| formula | symmetry | case | theory | work function φ [eV] |
|---|---|---|---|---|
| sodium yttrium sulfide NaY2S3 | Immm | (103) facet | r2SCAN meta-GGA | 2.4 |
| Y2OsRh intermetallic | Fm-3m | (331) facet | r2SCAN meta-GGA | 3.5 |
| Ag3 Ba2 Na1 Te9 Y3 | Cmcm | (010) facet | r2SCAN meta-GGA | 3.5 |
| Y4Hf5N10 | C2/m | (10-2) surface | r2SCAN meta-GGA | 2.3 |
| Ba2NbSi2 | Ibam | (010) surface | r²SCAN+rVV10 | 2.0 |
| Heusler Co2MnGe | - | (331) facet | r2SCAN meta-GGA | 4.3 |
| FeRh2Zn intermetallic | Fm-3m | (111) facet | r2SCAN meta-GGA | 4.5 |
| scandium tungsten carbide ScWC2 | Pnma | (111) facet | r2SCAN meta-GGA | 4.1 |
| rock-salt lanthanum monoxide | - | (311) facet | r2SCAN meta-GGA | 2.4 |
| Chevrel-phase Mo3Te4 | - | (01-12) facet | r2SCAN meta-GGA | 5.2 |
| IrPt3Sb4 | P-3m1 | (10-10) surface | r2SCAN meta-GGA | 4.7 |
| Ta3Se2 | I4/mmm | (001) surface | r²SCAN+rVV10 | 3.8 |